Calculated properties

Crystal  Space group  System  Method  Remark  Result
pseudomorphic Cu film on V(110)  -  3 monolayers  r2SCAN+rVV10  the slab's magnetism may be an artefact  work function 4.69 eV; shortest distance from the first layer to substrate V 2.54 Å; Bader charge per atom of the first layer -0.30 e; magnitude of the top layer's Hirshfeld spin moment per atom 0.00 μB; top layer's d-band centre relative to the Fermi level -2.34 eV
CH$_{3}$NH* → CH$_{3}$N* + H* on W(110)  -  -  harmonic transition-state theory on optB88-vdW//rev-vdW-DF2  the same calculation in rev-vdW-DF2 missed its lab check on barriers  log10 of the forward rate constant in s⁻¹ (200 °C) 9.7; log10 of the forward rate constant in s⁻¹ (300 °C) 10.4; log10 of the forward rate constant in s⁻¹ (400 °C) 10.9; log10 of the backward rate constant in s⁻¹ (300 °C, per site at unit coverages) -0.2
MoSe$_{2}$/WSe$_{2}$/MoSe$_{2}$ trilayer with AbA BcB AbA stacking (bottom to top)  -  sites lettered from the bottom, anions in capitals, strained to a common lattice  LDA  not checked against measurements  lattice constant 3.247 Å; electrostatic potential step (vacuum above minus below) 0.0 mV; out-of-plane 2D polarization (positive upward) 0.000 pC/m
an adlayer of CN on Mo/Si-terminated tetragonal MoSi2(110)  -  1.25 nm² cell  r2SCAN+rVV10//rev-vdW-DF2  not checked against measurements; the surface itself rearranges  mean formation energy per adsorbate (11.2 per nm², against CH4(g), NH3(g) and H2(g)) 3.43 eV; mean formation energy per adsorbate (12.0 per nm², against CH4(g), NH3(g) and H2(g)) 3.56 eV; mean formation energy per adsorbate (12.8 per nm², against CH4(g), NH3(g) and H2(g)) 3.65 eV
CH3CCHCC adsorbed on Mo(321)  -  -  optB88-vdW//rev-vdW-DF2  the same calculation in rev-vdW-DF2 missed its lab check  formation energy (against CH4(g) and H2(g)) 3.55 eV
gaseous SbFCl2⁻  -  doublet, anion of: dichlorofluoroantimony  ωB97X-D3(BJ)  -  Hirshfeld charge on the Sb atom 0.23 e; Hirshfeld charge on the F atom -0.30 e; Hirshfeld charge on each Cl atom -0.47 e; Hirshfeld spin population on the Sb atom 0.84; Hirshfeld spin population on the F atom 0.05; Hirshfeld spin population on each Cl atom 0.05
baddeleyite-type hafnia  -  N-for-O substitution, on the O site with 3 Hf neighbours at a mean 2.08 Å, net spin 0 μB at charge +3 and 1 μB at charge +2, in a metastable form at charge +3  HSE06  one charge is never the lowest (negative U); a lower electronic state was found; such values missed their lab check  emission width at 0 K (electron capture at charge +3) 0.60 eV
gas-phase dissociative electron attachment e⁻ + C2HF3 → CHF=CF⁻ + F  -  parent molecule: trifluoroethylene  ωB97M-V//ωB97X-D3(BJ)  not checked against measurements  thermochemical threshold energy at 0 K 3.46 eV
decomposition step of surface-bound cyclic C(CH$_{3}$)CH$_{2}$CH$_{2}$CH$_{2}$CH$_{2}$ to cyclic C(CH$_{3}$)CH$_{2}$CH$_{2}$CH$_{2}$CH plus adsorbed H on Ru(0001)  -  -  optB88-vdW//rev-vdW-DF2  the same calculation in rev-vdW-DF2 missed its lab check  activation barrier from the adsorbed reactant 0.41 eV
gas-phase oxidative addition Ir(MeCp) + H2 → IrH2(MeCp)  -  -  PBE0-D3(BJ)//ωB97X-D3(BJ)  the same calculation in ωB97M-V missed its lab check on transition metals' reaction enthalpies; strong spin-orbit coupling is left out  reaction enthalpy at 298 K -264.2 kJ/mol
a-SiOC (9 at.% C, H-free, Si$_{42}$C$_{10}$O$_{64}$ supercell)  -  reaction Si-C + H2O → Si-OH + H-C of one molecule with one Si-C bond, at one 1.87 Å bond picked as typical, with the attacked Si bonded to 2 O and 2 C, and the leaving C to 4 Si at angles of 101°, 105° and 127° to the bond  PBE0-D3(BJ) on r2SCAN+rVV10 geometries  the glass is a bond-switching model  theoretical gap of the cell at Γ (before the molecule comes) 6.84 eV; theoretical gap of the cell at Γ (with the molecule beside it, before it reacts) 6.84 eV; theoretical gap of the cell at Γ (at the transition state) 6.52 eV; theoretical gap of the cell at Γ (in the product) 6.89 eV
InGaZnO$_{4}$ with an amorphous structure  -  In atom (bonded to 5 O; 3.91 Å from the defect) at interstitial H (charge -1; as H on metal; nearest metals Zn at 1.8 Å, In at 2.0 Å, Ga at 2.8 Å, Ga at 3.1 Å and In at 3.2 Å)  r²SCAN  not checked against measurements; a learned potential made the glass; usually not the lowest form at this charge; without the cell's charged background, about 0.2 eV higher per unit of positive charge; with the core hole its sign may differ  initial-state In 1s binding-energy shift (relative to its element's mean in the defect-free film) -0.36 eV; initial-state In 1s binding-energy shift (relative to the same atom without the defect) 0.04 eV
β-Ga2O3  C2/m  C on O's site next to F on O's site, charge 0, spin 1/2, on the O site with 3 Ga at a mean 1.91 Å and the O site with 3 Ga at a mean 1.87 Å, about C1 symmetry, nucleus: Ga with 3 O at 1.87 to 1.91 Å and 1 C at 1.89 Å, 1.89 Å from the atom with the most spin  HSE06  this charge is never the stable one; the isotropic part lacks core polarization  principal ⁶⁹Ga hyperfine value (smallest in size) -168 MHz; principal ⁶⁹Ga hyperfine value (middle in size) -185 MHz; principal ⁶⁹Ga hyperfine value (largest in size) -189 MHz
Ru in the fcc-Cu Σ9(111)/($\bar{1}$$\bar{1}$5)[1$\bar{1}$0] asymmetric tilt GB  -  substituting on the most open Cu site, one solute atom per 1.00 nm²  r²SCAN  this method missed its lab check  segregation energy from a substitutional site in bulk Cu (negative if bound) -0.15 eV
F⁻-induced V–O bond scission in the V$_{2}$O$_{5}$ model cluster VO(OH)$_{2}$-OVO(OH)$_{2}$ in water  -  3 further explicit waters, etchant at 1 mol/L, a path on which the metal first binds the new group  ωB97M-V/SMD//B3LYP-D4  this method missed its lab check; the metal has fewer neighbors than in many solids, so may react far more easily than its film; the metal may hold too few waters; ωB97M-V's barriers on metals are below measured ones; forms with a further bridge, which can be much lower, were left out  gas-phase electronic part of the Gibbs energy barrier at 25 °C 38.8 kJ/mol; continuum solvation part of the Gibbs energy barrier at 25 °C -1.6 kJ/mol; zero-point part of the Gibbs energy barrier at 25 °C -3.2 kJ/mol; thermal enthalpy part of the Gibbs energy barrier at 25 °C 0.6 kJ/mol; entropic (-TΔS) part of the Gibbs energy barrier at 25 °C -1.3 kJ/mol
O vacancy in amorphous In–Ga–O with a cation ratio In:Ga of 1:1  -  180-atom sample no. 6, Fermi level at the conduction band minimum, against ½O2  r²SCAN  a learned potential made the glass; not checked against measurements  formation energy at the most stable site (charge +2) 1.96 eV; formation energy at the most stable site (charge 0) 2.85 eV
polar orthorhombic Hf$_{0.5}$Zr$_{0.5}$O$_{2}$ (space group Pca2_1) with 3.12% of the cations replaced by Gd and 1.56% of the anions replaced by F  -  stress-free, one quasi-random Zr16Hf15GdO63F cell, uniform polarization reversal with oxygen crossing the cation planes, through Pbcm  PBEsol  the same calculation in r2SCAN+rVV10 missed its lab check; real films switch at far lower fields  intrinsic coercive field from the path's steepest slope (forward) 15.8 MV/cm; intrinsic coercive field from the path's steepest slope (backward) 15.7 MV/cm
amorphous In-Ga-Zn oxide (In:Ga:Zn = 2:1:1)  -  99 O atoms, defect-free, quenched sample 1  HSE06 on r2SCAN geometries  such values missed their lab check; a learned potential made the glass  mean size of the quadrupole coupling C_Q of ¹⁷O (over all) 3.74 MHz; mean size of the quadrupole coupling C_Q of ¹⁷O (over the 51 bonded to 3 metals) 4.68 MHz; mean size of the quadrupole coupling C_Q of ¹⁷O (over the 48 bonded to 4 metals) 2.75 MHz
Hf$_{0.5}$Zr$_{0.5}$O$_{2}$:Sr (3.12 cat%) in the monoclinic P21/c phase with compensating V_O on 1.56% of sites  -  clamped to the polar phase's (001) plane at +1% biaxial strain, in its own lowest orientation, one quasi-random Zr16Hf15SrO63 cell  PBEsol  not checked against measurements  shortest edge of the pseudocubic cell 5.090 Å; middle edge of the pseudocubic cell 5.252 Å; longest edge of the pseudocubic cell 5.305 Å
polar orthorhombic (Pca21) HfO2 with Ba on 3.12% of the cation sites and compensating vacancies on 1.56% of the O sites  -  clamped to the polar phase's (001) plane at +2% biaxial strain, in its own lowest orientation, one quasi-random Hf31BaO63 cell  HSE06 on r2SCAN+rVV10 geometries  not checked against measurements  energy relative to the polar Pca21 film -11.7 meV per formula unit
cubic carbon  No. 227  N substitutional neighboring an interstitial H atom, charge +1, spin 1/2, about C3v symmetry, nucleus: C with 4 C at 1.52 to 1.55 Å, 2.27 Å from the atom with the most spin, mean of 3 alike  HSE06  -  isotropic ¹³C hyperfine coupling a 26.1 MHz; axial ¹³C hyperfine coupling b (A∥ = a + 2b) 4.46 MHz; net spin on the atom (in its Voronoi cell) 0.034 electrons; net s spin on the atom (in its PAW sphere) 0.004 electrons; net p spin on the atom (in its PAW sphere) 0.020 electrons
organosilicate glass (SiCOH) with one methyl group to each Si (modelled as Si22C22O33H66)  -  one Ne atom  r2SCAN+rVV10  not checked against measurements; the glass is a bond-switching model  solution energy at the lowest site (from the free gas, negative if bound, median over 5 cells) -0.12 eV; solution energy at the lowest site with zero-point energy (from the free gas, negative if bound, median over 5 cells) -0.11 eV
Cr2B  I4/mcm  r2SCAN structure  r²SCAN  the lattice has imaginary phonons at 295 K in one or more functionals  product ρλ of resistivity and mean free path (constant mean free path, along a) 12.8 ×10⁻¹⁶ Ω m²; product ρλ of resistivity and mean free path (constant mean free path, along c) 5.46 ×10⁻¹⁶ Ω m²; product ρλ of resistivity and mean free path (constant mean free path, from the conductivity's mean over directions) 8.83 ×10⁻¹⁶ Ω m²
2H-WSe2  P63/mmc  Zr on W's site, with the pure elements as reservoirs  HSE06  a lower state may be missing; a hybrid suits this metal reservoir poorly; not checked against measurements  formation energy with Fermi level at valence band top (charge 0) -1.14 eV